DFT results

| formula | space group | system | theory | result |
|---|---|---|---|---|
| GeSi10C | P3m1 | -2% biaxial strain in the (0001) plane | GFN1-xTB (tight binding) | energy relative to the unstrained cell 10.62 meV/atom; mean in-plane stress, positive in tension -4.164 GPa |
| SrMgAg5 | I-4m2 | uniaxial [001] strain of +1.5%, laterally clamped | PET-OMAD-S (machine-learned potential) | energy relative to the unstrained cell 1.667 meV/atom; uniaxial stress, positive in tension 1.726 GPa |
| laitakarite (Bi4Se3) | R-3m | -1.5% uniaxial strain along [1-100] | HSE06+D3(BJ) | energy relative to the unstrained cell 1.240 meV/atom; uniaxial stress, positive in tension -0.970 GPa |
| InAl2BN4 | P-42m | ε_biax = +2% in the (001) plane | PBEsol+D3(BJ) | energy relative to the unstrained cell 7.733 meV/atom; mean in-plane stress, positive in tension 5.883 GPa |
| HfNb2N | P4/nmm | ε_biax = +2% in the (001) plane | PET-MAD-S 1.6 (machine-learned potential) | energy relative to the unstrained cell 8.370 meV/atom; mean in-plane stress, positive in tension 4.277 GPa |
| Cd3SnSe4 | I-42m | +1% uniaxial strain along [100] | DFT-r2SCAN | energy relative to the unstrained cell 0.160 meV/atom; uniaxial stress, positive in tension 0.168 GPa |
| Sr2Bi2O7 | Imma | ε_biax = -0.5% in the (010) plane | MACE-MPA-0 (machine-learned potential) | energy relative to the unstrained cell 0.411 meV/atom; mean in-plane stress, positive in tension -0.840 GPa |
| Nb2AuC | R-3m | +1% biaxial strain in the (10-10) plane | MACE-MPA-0 (machine-learned potential) | energy relative to the unstrained cell 2.016 meV/atom; mean in-plane stress, positive in tension 2.109 GPa |